First-principles data

formula  space group  functional  mean atomic volume [Å^3/atom]
AlCu₇  P-6m2  r²SCAN  12
Al₃ZnLa  I-4m2  LDA  20
KO₂F₂  C2/m  HSE  17
MoCo2Al3  P4/mmm  r²SCAN  13